formula; theory; result
Mg(0001) [P63/mmc] on a Co2FeAl(111) [Fm-3m] substrate; r2SCAN+rVV10; "work of separation 2.79 J/m²; shortest distance across 2.53 Å; contact potential -0.204 eV"
BeAl2O4(100) [Pnma]/LaAlO3(10-11) [R-3c] interface; r2SCAN+rVV10 with HSE06 band edges; "valence offset (film less substrate) 0.457 eV; conduction offset (film less substrate) 3.62 eV"